First-principles data

Within r2SCAN+rVV10, a single adsorbed aluminum atom on (110)-oriented tantalum strained 3% in biaxial tension is found to have a nearest Ta neighbor distance at the minimum-energy binding site of 2.60 Å, a vertical adatom height in the most favourable adsorption site, referenced to the clean surface's outermost atom of 1.75 Å, a Bader charge at the most stable site of 0.13 e and an adatom local spin magnetic moment, magnitude, by Hirshfeld analysis at the energetically most favorable site of 0.01 μ_B.